Computed values

1. NiSi (Pnma), Ni on Si's site: RPBE + dilute-defect thermodynamics with r²SCAN vibrations (remark: not checked against measurements) lg c_d at thermal equilibrium, 400 °C, stoichiometric material, c_d per lattice site -12.0, log10 c_eq (per lattice site) at 400 °C, Ni-rich by 0.2 at.% -2.7, log10 c_eq (per lattice site) at 400 °C, Si-rich by 0.2 at.% -22.6
2. Hf2Si (I4/mcm, no. 140), point defect Hf_Si: r²SCAN + dilute-defect thermodynamics with r²SCAN vibrations (remark: not checked against measurements) lg c_d at thermal equilibrium, 400 °C, stoichiometric material, c_d per lattice site -26.9, log10 c_eq (per lattice site) at 400 °C, Hf-rich by 0.2 at.% -2.8, log10 c_eq (per lattice site) at 400 °C, Si-rich by 0.2 at.% -43.6
3. AlCu3 (Pmmn, no. 59), point defect Al_i, in a void, not a split interstitial, lowest of the non-dumbbell configurations sampled, b > a: r²SCAN + dilute-defect thermodynamics with r²SCAN vibrations (remark: not checked against measurements) lg c_d at thermal equilibrium, 400 °C, stoichiometric material, c_d per lattice site -25.1, log10 c_eq (per lattice site) at 400 °C, Al-rich by 0.2 at.% -24.8, log10 c_eq (per lattice site) at 400 °C, Cu-rich by 0.2 at.% -25.4
4. Mo5Si3 (I4/mcm, no. 140), point defect Va_Si, site of multiplicity 4 and symmetry 422: r²SCAN + dilute-defect thermodynamics with r²SCAN vibrations (remark: this method missed its lab check on diffusion in compounds) lg c_d at thermal equilibrium, 400 °C, stoichiometric material, c_d per lattice site -11.9, log10 c_eq (per lattice site) at 400 °C, Mo-rich by 0.2 at.% -7.9, log10 c_eq (per lattice site) at 400 °C, Si-rich by 0.2 at.% -16.4
5. Al3Pt2 (P-3m1, no. 164), point defect Va_Pt: r²SCAN + dilute-defect thermodynamics with r²SCAN vibrations (remark: this method missed its lab check on diffusion in compounds) lg c_d at thermal equilibrium, 400 °C, stoichiometric material, c_d per lattice site -11.9, log10 c_eq (per lattice site) at 400 °C, Al-rich by 0.2 at.% -5.5, log10 c_eq (per lattice site) at 400 °C, Pt-rich by 0.2 at.% -20.1
6. Al3Ni (Pnma, no. 62), point defect Al_i, lowest-energy non-dumbbell interstitial found, in an open site: r²SCAN + dilute-defect thermodynamics with r²SCAN vibrations (remark: not checked against measurements) lg c_d at thermal equilibrium, 400 °C, stoichiometric material, c_d per lattice site -16.8, log10 c_eq (per lattice site) at 400 °C, Al-rich by 0.2 at.% -15.1, log10 c_eq (per lattice site) at 400 °C, Ni-rich by 0.2 at.% -18.1
7. Al3Y (P63/mmc, no. 194), Y on Al's site paired with interstitial Al, lowest-energy structure identified: PBEsol + dilute-defect thermodynamics with r²SCAN vibrations (remark: not checked against measurements) lg c_d at thermal equilibrium, 400 °C, stoichiometric material, c_d per lattice site -32.4, log10 c_eq (per lattice site) at 400 °C, Al-rich by 0.2 at.% -39.1, log10 c_eq (per lattice site) at 400 °C, Y-rich by 0.2 at.% -22.4
8. RhSi (P213, no. 198), point defect Va_Si: PBEsol + dilute-defect thermodynamics with r²SCAN vibrations (remark: the same calculation in r2SCAN missed its lab check on diffusion in compounds) lg c_d at thermal equilibrium, 400 °C, stoichiometric material, c_d per lattice site -9.2, log10 c_eq (per lattice site) at 400 °C, Rh-rich by 0.2 at.% -3.8, log10 c_eq (per lattice site) at 400 °C, Si-rich by 0.2 at.% -16.0
9. Pt2Si (I4/mmm, no. 139), point defect Va_Si: PBEsol + dilute-defect thermodynamics with r²SCAN vibrations (remark: the same calculation in r2SCAN missed its lab check on diffusion in compounds) lg c_d at thermal equilibrium, 400 °C, stoichiometric material, c_d per lattice site -10.3, log10 c_eq (per lattice site) at 400 °C, Pt-rich by 0.2 at.% -2.5, log10 c_eq (per lattice site) at 400 °C, Si-rich by 0.2 at.% -21.7
10. SiTi (Pnma, no. 62), point defect Si_Ti: RPBE + dilute-defect thermodynamics with r²SCAN vibrations (remark: not checked against measurements) lg c_d at thermal equilibrium, 400 °C, stoichiometric material, c_d per lattice site -21.8, log10 c_eq (per lattice site) at 400 °C, Si-rich by 0.2 at.% -2.7, log10 c_eq (per lattice site) at 400 °C, Ti-rich by 0.2 at.% -41.2
11. W5Si3 (I4/mcm), W vacancy, site of multiplicity 16 and symmetry m..: RPBE + dilute-defect thermodynamics with r²SCAN vibrations (remark: the same calculation in r2SCAN missed its lab check on diffusion in compounds) lg c_d at thermal equilibrium, 400 °C, stoichiometric material, c_d per lattice site -9.2, log10 c_eq (per lattice site) at 400 °C, Si-rich by 0.2 at.% -7.9, log10 c_eq (per lattice site) at 400 °C, W-rich by 0.2 at.% -9.7
12. Al6Re (Cmcm, no. 63), point defect Al_i, Al-Al split interstitial at an Al site, axis close to ⟨1-12⟩: PBEsol + dilute-defect thermodynamics with r²SCAN vibrations (remark: not checked against measurements) lg c_d at thermal equilibrium, 400 °C, stoichiometric material, c_d per lattice site -10.3, log10 c_eq (per lattice site) at 400 °C, Al-rich by 0.2 at.% -9.1, log10 c_eq (per lattice site) at 400 °C, Re-rich by 0.2 at.% -11.6
13. Al3Zr4 (P6/mmm, no. 191), point defect Zr_Al: r²SCAN + dilute-defect thermodynamics with r²SCAN vibrations (remark: not checked against measurements; uses lower magnetic states in which it wasn't relaxed) lg c_d at thermal equilibrium, 400 °C, stoichiometric material, c_d per lattice site -10.9, log10 c_eq (per lattice site) at 400 °C, Al-rich by 0.2 at.% -19.1, log10 c_eq (per lattice site) at 400 °C, Zr-rich by 0.2 at.% -2.7
14. Al2Ca (Fd-3m, no. 227), point defect Al_i, lowest-energy non-dumbbell interstitial found, in an open site: r²SCAN + dilute-defect thermodynamics with r²SCAN vibrations (remark: not checked against measurements) lg c_d at thermal equilibrium, 400 °C, stoichiometric material, c_d per lattice site -20.2, log10 c_eq (per lattice site) at 400 °C, Al-rich by 0.2 at.% -17.9, log10 c_eq (per lattice site) at 400 °C, Ca-rich by 0.2 at.% -23.4
15. Si2V (P6222, no. 180), point defect Si_i, lowest-energy non-dumbbell interstitial found, in an open site: r²SCAN + dilute-defect thermodynamics with r²SCAN vibrations (remark: not checked against measurements) lg c_d at thermal equilibrium, 400 °C, stoichiometric material, c_d per lattice site -32.1, log10 c_eq (per lattice site) at 400 °C, Si-rich by 0.2 at.% -26.0, log10 c_eq (per lattice site) at 400 °C, V-rich by 0.2 at.% -36.1
16. AlMo3 (Pm-3n, no. 223), point defect Mo_Al: r²SCAN + dilute-defect thermodynamics with r²SCAN vibrations (remark: not checked against measurements) lg c_d at thermal equilibrium, 400 °C, stoichiometric material, c_d per lattice site -9.4, log10 c_eq (per lattice site) at 400 °C, Al-rich by 0.2 at.% -16.0, log10 c_eq (per lattice site) at 400 °C, Mo-rich by 0.2 at.% -2.7